Simulation summary

r2SCAN+rVV10 gives orthorhombic Sb1 Sc1 Te3 in Fddd a net magnetic moment of 0.00 μB/atom. r2SCAN predicts that rhombohedral Bi1 S1 Y2 in R3̄m has a net magnetic moment of 0.00 μB/atom. r2SCAN+rVV10 gives TlCu3In6GeSe13 in R3 a net magnetic moment of 0.00 μB/atom. r2SCAN predicts that orthorhombic B1 Ir3 Sc1 in Pbam has a net magnetic moment of 0.00 μB/atom. vdW-DF-cx gives tetragonal Cu1 Ga4 in I4/mmm a net magnetic moment of 0.00 μB/atom. r2SCAN gives orthorhombic Ba2 O5 W1 in Cmc2₁ a net magnetic moment of 0.00 μB/atom. r2SCAN predicts that cubic Ca₂Ge has a net magnetic moment of 0.00 μB/atom. r2SCAN+rVV10 gives tetragonal Hg5 Te8 Tl2 in I4̄m2 a net magnetic moment of 0.00 μB/atom.